Compound; Case; Theory; Remark; Result
In-Ga-O in the amorphous phase (In:Ga at. ratio 1:5); "Ga atom (neighbours O at 1.81, 1.82, 1.86 and 1.92 Å; nearest metal Ga at 2.76 Å; 2.17 Å from the defect) at an O vacancy (charge +2; the missing O was bonded to 1 In and 2 Ga; nearest metals Ga at 2.2 Å, In at 2.3 Å, Ga at 2.7 Å, Ga at 2.9 Å and Ga at 3.3 Å)"; HSE06 on r2SCAN geometries; "such values missed their lab check; a learned potential made the glass; the sign means little, as η is near 1"; "C_Q(⁷¹Ga) 22.1 MHz; EFG tensor asymmetry 1"
Ga-Zn-O in the amorphous phase (Ga:Zn at. ratio 5:1); "Ga atom (bonded to 4 O; 3.66 Å from the defect) at interstitial H (charge -1; as a hydroxyl; nearest metals Ga at 2.3 Å, Ga at 2.5 Å, Ga at 2.6 Å, Zn at 2.7 Å and Ga at 2.9 Å)"; LAK on r2SCAN geometries; "such values missed their lab check; a learned potential made the glass; metals trap two of the electrons"; C_Q(⁷¹Ga) -6.0 MHz